DD-RSH-CAM run on Zn₇MgSe₈ (space group F4̄3m), Asᵢ center, alloy with ordered site occupancies (remark: the guest may have taken a host atom's site) finished: d_NN(As–Se) at q = +3 = 2.38 Å
HSE06 run on orthorhombic Sb2Se3 (space group Pnma), interstitial As finished: d_NN(As–Se) at q = +3 = 2.33 Å, d_NN(As–Se) at q = +1 = 2.38 Å, d_NN(As–Se) at q = -1 = 2.32 Å, d_NN(As–Se) at q = -3 = 2.46 Å